r2SCAN gives In4CuPd (space group P4/mmm) a number of 5p electrons per indium atom in filled states of 2.0 and a DOS-weighted average of E − EF over occupied In 5p states of -3.27 eV. r²SCAN+rVV10 predicts that C8H14N4O6P2 (space group P-1) has a number of 2p electrons per oxygen atom in filled states of 5.0, a centre of gravity of the occupied O 2p states with respect to the top of the valence band of -2.66 eV, a number of 2p electrons per nitrogen atom in filled states of 3.4 and a centre of gravity of the occupied N 2p states with respect to the top of the valence band of -6.03 eV. r²SCAN+rVV10 gives Hg4Te3S (space group R3m) a number of 3p electrons per sulfur atom in filled states of 5.0 and a DOS-weighted average of E − EF over occupied S 3p states of -3.10 eV. r2SCAN predicts that Ca3Cu2Ga9 (space group Immm) has a number of 3d electrons per copper atom in filled states of 9.7, a DOS-weighted average of E − EF over occupied Cu 3d states of -3.47 eV, a number of 4s electrons per gallium atom in filled states of 1.1, a DOS-weighted average of E − EF over occupied Ga 4s states of -6.85 eV, a number of 4p electrons per gallium atom in filled states of 2.5 and a DOS-weighted average of E − EF over occupied Ga 4p states of -3.40 eV. r2SCAN gives GaZn2Mg2Ca5 (space group P4/mbm) a number of 3d electrons per zinc atom in filled states of 10, a DOS-weighted average of E − EF over occupied Zn 3d states of -7.46 eV, a number of 4s electrons per gallium atom in filled states of 1.7, a DOS-weighted average of E − EF over occupied Ga 4s states of -5.89 eV, a number of 4p electrons per gallium atom in filled states of 3.5 and a DOS-weighted average of E − EF over occupied Ga 4p states of -1.29 eV. r2SCAN gives Ru3Ta2Ca (space group P4/mmm) a number of 5d electrons per tantalum atom in filled states of 3.7, a DOS-weighted average of E − EF over occupied Ta 5d states of -3.65 eV, a number of 4d electrons per ruthenium atom in filled states of 7.5 and a DOS-weighted average of E − EF over occupied Ru 4d states of -2.99 eV. r2SCAN predicts that Sn3Zn4CdSr2 (space group P-4m2) has a number of 5p electrons per tin atom in filled states of 4.0 and a DOS-weighted average of E − EF over occupied Sn 5p states of -2.66 eV. r²SCAN+rVV10 predicts that Y3Ca5Se8 (space group R-3m) has a number of 4d electrons per yttrium atom in filled states of 2.1, a number of 4p electrons per selenium atom in filled states of 5.1 and a DOS-weighted average of E − EF over occupied Se 4p states of -4.74 eV. r²SCAN+rVV10 predicts that GaGe2Bi (space group I-42d) has a number of 4s electrons per gallium atom in filled states of 1.1, a DOS-weighted average of E − EF over occupied Ga 4s states of -7.29 eV, a number of 4p electrons per gallium atom in filled states of 2.1, a DOS-weighted average of E − EF over occupied Ga 4p states of -4.02 eV, a number of 4s electrons per germanium atom in filled states of 1.4 and a DOS-weighted average of E − EF over occupied Ge 4s states of -8.81 eV. r²SCAN+rVV10 predicts that FrI2F (space group P4/mmm) has a number of 5p electrons per iodine atom in filled states of 5.0, a centre of gravity of the occupied I 5p states with respect to the top of the valence band of -1.81 eV, a number of 2p electrons per fluorine atom in filled states of 5.7 and a centre of gravity of the occupied F 2p states with respect to the top of the valence band of -2.99 eV. r²SCAN+rVV10 predicts that C11H20Cl3NO3 (space group P2_1) has a number of 2p electrons per nitrogen atom in filled states of 3.7, a centre of gravity of the occupied N 2p states with respect to the top of the valence band of -6.53 eV, a number of 3p electrons per chlorine atom in filled states of 5.0 and a centre of gravity of the occupied Cl 3p states with respect to the top of the valence band of -2.74 eV. r²SCAN+rVV10 predicts that ThCs4O4 (space group C2/m) has a number of 2p electrons per oxygen atom in filled states of 5.0 and a centre of gravity of the occupied O 2p states with respect to the top of the valence band of -1.08 eV.